Crystal  Symmetry  Case  Theory  Remark  Result
Co5Mn2Pt3  No. 156  -  PET-OMat-S (machine-learned potential)  without LO-TO splitting  highest-frequency Γ mode without LO–TO splitting 276 cm-1
HfPtS4  No. 10  -2% [100] uniaxial strain  PBE+D3(BJ)  -  lowest optical phonon frequency at Γ (imaginary shown as negative) -83.43 cm-1